Calculated properties

Task: estimate the r²SCAN result for a Cl$_{i}$ center in bixbyite In$_{2}$O$_{3}$ (lowest-energy state along the hop path) (remark: a rival form or path lies close; not checked against measurements).
Answer: relaxation volume for q = +1, E$_{F}$ at the VBM 20.6 Å^3 and charge-state +1 relaxation volume, Fermi level pinned to the conduction band edge 26.0 Å^3

Task: estimate the DD-r2SCAN result for the F$_{i}$–Si$_{Hf}$ complex in m-HfO$_{2}$ (most favourable atomic arrangement for each defect charge) (remark: not checked against measurements).
Answer: relaxation volume for q = -1, E$_{F}$ at the VBM 17.5 Å^3, charge-state -1 relaxation volume, Fermi level pinned to the conduction band edge 16.3 Å^3, biaxial strain coefficient of the formation energy ((001) plane, tensile strain positive) in charge state -1, Fermi energy at the valence-band maximum -147 meV/% and rate of change of formation energy with axial tensile strain, stress applied along [100] only, charge -1, electron chemical potential at the valence band maximum -145 meV/%

Q: What does DD-r2SCAN give for the H$_{i}$–F$_{O}$ complex in cubic Sc$_{2}$O$_{3}$ (most favourable atomic arrangement for each defect charge) (remark: not checked against measurements)?
A: The relaxation volume in charge state 0 is 4.1 Å^3, the (dE_f/dε_∥)_min over orientations, (001) biaxial strain, tension positive, q = 0 is -62 meV/%, the maximum dE_f/dε over defect orientations for biaxial tensile strain in the (001) plane, charge state 0 is -47 meV/%, the strain derivative of the defect formation energy for uniaxial stress along [110] (tensile strain positive), charge state 0, minimum over defect orientations is -37 meV/% and the rate of change of the formation energy with uniaxial-stress tensile strain along [110], q = 0, highest value over orientations is -5 meV/%.

Task: estimate the DD-r2SCAN result for a Zn$_{In}$ center in InGaZnO$_{4}$ (P2/m) (no cation disorder, lowest-energy defect geometry at each charge) (remark: not checked against measurements).
Answer: relaxation volume in charge state 0 -4.8 Å^3

Q: What does r²SCAN give for a F$_{O}$ center in cubic Y$_{2}$O$_{3}$ (Ia-3) (most favourable atomic arrangement for each defect charge) (remark: not checked against measurements)?
A: The relaxation volume for q = +1, E$_{F}$ at the VBM is 1.0 Å^3, the charge-state +1 relaxation volume, Fermi level pinned to the conduction band edge is 5.3 Å^3, the (dE_f/dε_∥)_min over orientations, (001) biaxial strain, tension positive, q = +1, E$_{F}$ = E$_{VBM}$ is -13 meV/%, the largest (most positive) strain derivative of the formation energy among defect orientations, (001) biaxial tension, charge state +1, Fermi level at the valence band maximum is -2 meV/%, the lowest slope of formation energy vs. tensile strain among defect orientations, uniaxial stress along [110], charge +1, Fermi level at the valence band maximum is -6 meV/% and the upper limit over orientations of the formation energy vs. tensile strain slope, uniaxial stress along [110], charge +1, Fermi energy at the valence band edge is 7 meV/%.

Task: estimate the r2SCAN (VASP) result for titanium replacing silicon at the intrinsic stacking fault on the (111) plane in Si (Fd-3m) (in the q = 0 charge state).
Answer: V$_{rel}$ (far from the fault) 9.3 Å^3

Task: estimate the r²SCAN result for one B atom captured by the Ni monovacancy in Ni$_{3}$Si (Pm-3m) (8 Ni and 4 Si around the boron atom) (remark: rough, from a coarse k-mesh).
Answer: Ω$_{rel}$ -3.3 Å^3

Q: What does HSE give for a Ta$_{Ga}$ center in GaN (most favourable atomic arrangement for each defect charge) (remark: not checked against measurements)?
A: The relaxation volume for q = +2, E$_{F}$ at the VBM is 6.7 Å^3, the charge-state +2 relaxation volume, Fermi level pinned to the conduction band edge is 18.9 Å^3, the biaxial strain coefficient of the formation energy ((001) plane, tensile strain positive) in charge state +2, Fermi energy at the valence-band maximum is -206 meV/% and the rate of change of formation energy with axial tensile strain, stress applied along [100] only, charge +2, electron chemical potential at the valence band maximum is -70 meV/%.

Task: estimate the r²SCAN result for interstitial B in C (Fd-3m) (in the lowest form on its migration path) (remark: a rival form or path lies close; this method missed its lab check).
Answer: relaxation volume for q = +1, E$_{F}$ at the VBM 11.5 Å^3 and charge-state +1 relaxation volume, Fermi level pinned to the conduction band edge 12.3 Å^3

Q: What does r²SCAN give for the Vac$_{Ti}$–Mn$_{Ti}$ complex in C54 TiSi$_{2}$ (lowest-energy state along the hop path) (remark: a rival form or path lies close; not checked against measurements)?
A: The Ω$_{rel}$ is -10.3 Å^3.

Task: estimate the RPBE result for a Zn$_{Mo}$ center in Mo (remark: the same calculation in PBEsol missed its lab check).
Answer: Ω$_{rel}$ -1.3 Å^3, dE_f/dε for biaxial strain in the (110) plane, tension positive 22 meV/% and dE_f/dε (uniaxial stress ∥ [100], tensile ε > 0) 10 meV/%

Task: estimate the r²SCAN result for a C$_{i}$ center in NbSi$_{2}$ (P6$_{2}$22).
Answer: Ω$_{rel}$ (supercell size: 243 sites) 3.3 Å^3, shortest defect–Si distance 2.00 Å and Q$_{Bader}$(C), defect atom -2.54 e

Task: estimate the GGA-PBEsol result for a B$_{i}$ center in ZnO (lowest-energy state along the hop path) (remark: not checked against measurements).
Answer: relaxation volume for q = +3, E$_{F}$ at the VBM 27.8 Å^3 and charge-state +3 relaxation volume, Fermi level pinned to the conduction band edge 32.5 Å^3

Q: What does HSE give for interstitial O in HfZrO4 (Pc) (an ordered alloy, in its lowest form at each charge) (remark: not checked against measurements)?
A: The relaxation volume for q = -2, E$_{F}$ at the VBM is 7.0 Å^3, the charge-state -2 relaxation volume, Fermi level pinned to the conduction band edge is 3.5 Å^3, the biaxial strain coefficient of the formation energy ((001) plane, tensile strain positive) in charge state -2, Fermi energy at the valence-band maximum is -3 meV/% and the rate of change of formation energy with axial tensile strain, stress applied along [100] only, charge -2, electron chemical potential at the valence band maximum is 37 meV/%.

Task: estimate the r²SCAN result for a vacancy of O next to interstitial H in wurtzite BeO (P63mc) (in its lowest form at each charge) (remark: not checked against measurements).
Answer: relaxation volume for q = -3, E$_{F}$ at the VBM 15.7 Å^3, charge-state -3 relaxation volume, Fermi level pinned to the conduction band edge -8.0 Å^3, biaxial strain coefficient of the formation energy ((001) plane, tensile strain positive) in charge state -3, Fermi energy at the valence-band maximum -373 meV/%, lowest slope of formation energy vs. tensile strain among defect orientations, uniaxial stress along [100], charge -3, Fermi level at the valence band maximum -189 meV/% and upper limit over orientations of the formation energy vs. tensile strain slope, uniaxial stress along [100], charge -3, Fermi energy at the valence band edge -74 meV/%

Task: estimate the HSE result for a Zn$_{Si}$ center in beta-SiC (most favourable atomic arrangement for each defect charge) (remark: not checked against measurements).
Answer: relaxation volume for q = -2, E$_{F}$ at the VBM 6.0 Å^3, charge-state -2 relaxation volume, Fermi level pinned to the conduction band edge 6.8 Å^3, biaxial strain coefficient of the formation energy ((001) plane, tensile strain positive) in charge state -2, Fermi energy at the valence-band maximum -115 meV/% and rate of change of formation energy with axial tensile strain, stress applied along [110] only, charge -2, electron chemical potential at the valence band maximum -61 meV/%

Q: What does DD-r2SCAN give for a Hf$_{Si}$ center in zinc-blende SiGe (F-43m) (ordered alloy, lowest-energy configuration for each charge state) (remark: not checked against measurements)?
A: The relaxation volume in charge state 0 is 15.2 Å^3, the biaxial strain coefficient of the formation energy, (001) plane, tensile strain positive, charge state q = 0 is -107 meV/% and the dE_f/dε (uniaxial stress ∥ [110], tensile ε > 0, q = 0) is -52 meV/%.

Q: What does DD-r2SCAN give for Cu on B's site in BN (F-43m) (in its lowest form at each charge) (remark: not checked against measurements)?
A: The relaxation volume in charge state 0 is 8.7 Å^3, the (dE_f/dε_∥)_min over orientations, (001) biaxial strain, tension positive, q = 0 is -396 meV/%, the maximum dE_f/dε over defect orientations for biaxial tensile strain in the (001) plane, charge state 0 is -324 meV/%, the strain derivative of the defect formation energy for uniaxial stress along [110] (tensile strain positive), charge state 0, minimum over defect orientations is -260 meV/% and the rate of change of the formation energy with uniaxial-stress tensile strain along [110], q = 0, highest value over orientations is -140 meV/%.

Q: What does r²SCAN give for a Co$_{V}$ center in VSi$_{2}$ (P6$_{2}$22)?
A: The Ω$_{rel}$ (supercell size: 243 sites) is -3.6 Å^3, the shortest defect–Si distance is 2.48 Å and the Q$_{Bader}$(Co), defect atom is -0.22 e.

Task: estimate the GGA-PBEsol result for a Mo$_{Ni}$ center in MnP-type NiSi (Pnma) (remark: not checked against measurements).
Answer: Ω$_{rel}$ 8.7 Å^3, dE_f/dε for biaxial strain in the (001) plane, tension positive -52 meV/% and dE_f/dε (uniaxial stress ∥ [100], tensile ε > 0) -71 meV/%

Q: What does DD-r2SCAN give for the N$_{O}$–N$_{O}$ complex in anatase (TiO$_{2}$) (most favourable atomic arrangement for each defect charge) (remark: not checked against measurements)?
A: The relaxation volume for q = +4, E$_{F}$ at the VBM is 17.4 Å^3, the charge-state +4 relaxation volume, Fermi level pinned to the conduction band edge is 16.5 Å^3, the biaxial strain coefficient of the formation energy ((001) plane, tensile strain positive) in charge state +4, Fermi energy at the valence-band maximum is -180 meV/% and the rate of change of formation energy with axial tensile strain, stress applied along [100] only, charge +4, electron chemical potential at the valence band maximum is -72 meV/%.

Q: What does GGA-PBEsol give for a C$_{i}$ center in Ge (lowest-energy state along the hop path) (remark: the same calculation in r2SCAN missed its lab check)?
A: The relaxation volume in charge state 0 is 13.9 Å^3.

Q: What does r²SCAN give for a Cd$_{Ta}$ center in Ta (Im-3m)?
A: The Ω$_{rel}$ (supercell size: 216 sites) is 1.7 Å^3, the shortest defect–Ta distance is 2.94 Å and the Q$_{Bader}$(Cd), defect atom is -0.72 e.

Q: What does DD-r2SCAN give for Cu on Al's site in alpha-Al2O3 (R-3c) (in its lowest form at each charge) (remark: not checked against measurements)?
A: The relaxation volume for q = -1, E$_{F}$ at the VBM is 5.1 Å^3 and the charge-state -1 relaxation volume, Fermi level pinned to the conduction band edge is -2.9 Å^3.